With PBEsol+U, we obtain for CdZnAl4O8 (F-43m, cubic) a V/N of 10.0 Å³ per atom.
Calculations on CaNi2As2 (I4/mmm, tetragonal) with MACE-MPA-0 (machine-learned potential) yield a V/N of 16.6 Å³ per atom.
With DFT (PBE), we obtain for GaAl2P3 (Imm2, orthorhombic) a V/N of 20.9 Å³ per atom.
With vdW-DF, we obtain for Mg3ZnSiGeO8 (P3m1, trigonal) a V/N of 11.6 Å³ per atom.
With DFT (PBEsol), we obtain for In3SbAs2 (Cmc21, orthorhombic) a V/N of 30.2 Å³ per atom.
With DFT (PBE), we obtain for Na2HgSI (P4/mmm, tetragonal) a V/N of 31.4 Å³ per atom.
With r2SCAN meta-GGA, we obtain for HgZnS2 (R3m, rhombohedral) a V/N of 22.7 Å³ per atom.
Calculations on PtAs (P63/mmc, hexagonal) with DFT (PBEsol) yield a V/N of 17.6 Å³ per atom.